We ran r2SCAN meta-GGA on monoclinic Ba2Bi2O13Si4 [C2/c, #15] and found that its elastic shear modulus is 35.0 GPa, its Young's modulus E is 89.4 GPa, its ν is 0.28, its crystallographic density D_x is 5.55 g/cm³, its bulk modulus B is 63.5 GPa and its A^U is 1.4.
When monoclinic CdCuO6Se2 [P21/c, #14] is calculated with r2SCAN meta-GGA, the elastic shear modulus is 17.5 GPa, the Young's modulus E is 46.0 GPa, the ν is 0.32, the crystallographic density D_x is 4.99 g/cm³, the bulk modulus B is 38.4 GPa and the A^U is 0.84.
We ran r2SCAN meta-GGA on MgAl6O10 [Cm] and found that its elastic shear modulus is 110 GPa, its Young's modulus E is 280 GPa, its ν is 0.27, its crystallographic density D_x is 3.62 g/cm³, its bulk modulus B is 205 GPa and its A^U is 0.99.
When C14 Be2Mo [P63/mmc, #194] is calculated with r2SCAN meta-GGA, the elastic shear modulus is 163 GPa, the Young's modulus E is 386 GPa, the ν is 0.19, the crystallographic density D_x is 6.09 g/cm³, the bulk modulus B is 206 GPa and the A^U is 0.00. Experimentally, it has a density of 6.058 g/cm³ (X-ray density).